Computed values

When L12 HfPt3 is calculated with DFT (PBEsol), the lowest ω_opt(Γ) (< 0 if imaginary) is 117.8 cm-1.

We ran hybrid DFT (HSE06) on SiSn [Imm2] (pressurized to 1 GPa) and found that its calculated E_g (direct) is 0.660 eV.

When LaCuSnS3 [P2_1/m] is calculated with DFT (PBEsol), the calculated E_g (direct) is 1.525 eV.

When Ba3SrTaNbS9 [P3m1] is calculated with DFT (PBEsol), the m_h* (harmonic average over directions) is 0.706 mₑ.